First-principles data

Within DFT-r2SCAN, H-LaBO3 (P21/m) is found to have an average atomic basin volume of lanthanum from Bader analysis of 18.1 Å³, an average atomic basin volume of boron from Bader analysis of 1.7 Å³ and an average atomic basin volume of oxygen from Bader analysis of 14.9 Å³.

monoclinic SrPuCl$_4$ (C2/c) was studied in r²SCAN+U, where its average atomic basin volume of strontium from Bader analysis equals 18.8 Å³, its average atomic basin volume of plutonium from Bader analysis equals 21.6 Å³ and its average atomic basin volume of chlorine from Bader analysis equals 30.1 Å³.

triclinic C$_{16}$H$_{32}$O$_4$ (P$\bar{1}$) was studied in r²SCAN+rVV10, where its average atomic basin volume of carbon from Bader analysis equals 8.3 Å³, its average atomic basin volume of hydrogen from Bader analysis equals 6.8 Å³ and its average atomic basin volume of oxygen from Bader analysis equals 13.3 Å³.

orthorhombic ScPtB$_4$ (Pbam) was studied in DFT-r2SCAN, where its average atomic basin volume of scandium from Bader analysis equals 9.7 Å³, its average atomic basin volume of platinum from Bader analysis equals 16.6 Å³ and its average atomic basin volume of boron from Bader analysis equals 8.3 Å³.

Within DFT-r2SCAN, tetragonal TaPd$_6$Sn (P4/mmm) is found to have an average atomic basin volume of tantalum from Bader analysis of 12.8 Å³, an average atomic basin volume of palladium from Bader analysis of 16.0 Å³ and an average atomic basin volume of tin from Bader analysis of 16.2 Å³.

Within r²SCAN+rVV10, monoclinic C$_{15}$H$_{15}$Cl$_5$Cu$_5$N$_3$S$_3$ (Cm) is found to have an average atomic basin volume of nitrogen from Bader analysis of 13.6 Å³, an average atomic basin volume of hydrogen from Bader analysis of 4.9 Å³, an average atomic basin volume of copper from Bader analysis of 14.5 Å³, an average atomic basin volume of carbon from Bader analysis of 10.0 Å³, an average atomic basin volume of sulfur from Bader analysis of 20.0 Å³ and an average atomic basin volume of chlorine from Bader analysis of 30.9 Å³.

cubic Hg$_3$(AsO$_4$)Cl (P2$_1$3) was studied in DFT-r2SCAN, where its average atomic basin volume of mercury from Bader analysis equals 20.5 Å³, its average atomic basin volume of arsenic from Bader analysis equals 7.7 Å³, its average atomic basin volume of oxygen from Bader analysis equals 14.0 Å³ and its average atomic basin volume of chlorine from Bader analysis equals 26.4 Å³.

Within DFT-r2SCAN, tetragonal TaRhPdPt (I$\bar{4}$m2) is found to have an average atomic basin volume of tantalum from Bader analysis of 12.3 Å³, an average atomic basin volume of rhodium from Bader analysis of 15.4 Å³, an average atomic basin volume of palladium from Bader analysis of 14.9 Å³ and an average atomic basin volume of platinum from Bader analysis of 17.8 Å³.

orthorhombic BaLa$_2$FeN$_4$ (Cmcm) was studied in DFT-r2SCAN, where its average atomic basin volume of barium from Bader analysis equals 26.4 Å³, its average atomic basin volume of lanthanum from Bader analysis equals 19.6 Å³, its average atomic basin volume of iron from Bader analysis equals 9.8 Å³ and its average atomic basin volume of nitrogen from Bader analysis equals 16.6 Å³.

Within DFT-r2SCAN, tetragonal SrLa$_2$Mg$_3$ (P4/mmm) is found to have an average atomic basin volume of strontium from Bader analysis of 25.2 Å³, an average atomic basin volume of lanthanum from Bader analysis of 33.5 Å³ and an average atomic basin volume of magnesium from Bader analysis of 35.9 Å³.

hexagonal TaRhGa (P6$_3$/mmc) was studied in DFT-r2SCAN, where its average atomic basin volume of tantalum from Bader analysis equals 14.2 Å³, its average atomic basin volume of rhodium from Bader analysis equals 17.9 Å³ and its average atomic basin volume of gallium from Bader analysis equals 13.1 Å³.

Within DFT-r2SCAN, orthorhombic Fe$_3$Pd$_4$Pt (Pmma) is found to have an average atomic basin volume of iron from Bader analysis of 11.0 Å³, an average atomic basin volume of palladium from Bader analysis of 15.7 Å³ and an average atomic basin volume of platinum from Bader analysis of 17.3 Å³.